## monoclinic W2OF8 (#12)
LDA results
lowest zone-centre optic mode frequency (negative when imaginary): 51.88 cm^-1

## wurtzite GaN (P63mc), +6.75% shear strain between [1-100] and [11-20]
GFN1-xTB (tight binding) results
lowest zone-centre optic mode frequency (negative when imaginary): 96.52 cm^-1

## triclinic BaCu2GeS3Se (#1)
r²SCAN results
lowest zone-centre optic mode frequency (negative when imaginary): 35.02 cm^-1

## orthorhombic Hf2VN3 (#71)
PET-OMat-S (machine-learned potential) results
lowest zone-centre optic mode frequency (negative when imaginary): 45.47 cm^-1